## (V_N + H) near the interface of polar-oriented Al0.25Ga0.75N with overlying Si3N4, interface 1, a-Si3N4 on the metal face of Al0.25Ga0.75N(0001), 1.2 Å into the Si3N4
HSE06 results
remark: one site in one model; shallow levels aren't counted; the passivant doesn't stay bonded at the defect; its depth differs with its charge
stable charge with the Fermi level at the VBM of Al0.25Ga0.75N: 4 e
stable charge with the Fermi level at the CBM of Al0.25Ga0.75N: 0.00 e